Within one-shot HSE06 on r2SCAN+rVV10 orbitals and geometries, a T-phase (P42/nmc) ZrO2 (101) film with 6 layers of metal ions and vacuum on both sides (indexed on a 3.6 × 3.6 × 5.2 Å cell, with 2 H2O taken up on each face, doped with 1 Ti for Zr per 45 Å² cell, dopants in the second cation layer) (remark: not checked against measurements) is found to have a solution energy (taking up rutile TiO2 and giving off monoclinic ZrO2) of 0.178 eV per Ti.